First-principles data

compound & space group & theory & DOS within ~0.4 eV of E$_{F}$ [states/eV per atom] \\
\hline
TlLi$_{2}$ & Cmcm & LDA & 0.298 \\